When the (101) AgCuZnSiTe4 surface [I-4, tetragonal] is calculated with r²SCAN, the E_surf is 0.35 J/m².